Computed values

When the gas-phase ion-pair formation e⁻ + Be(OH)2 → Be(OH)⁺ + OH⁻ + e⁻ is calculated with PBE0-D3(BJ)//ωB97X-D3(BJ) (remark: not checked against measurements), the thermochemical reaction threshold ΔE(0 K) is 12.44 eV.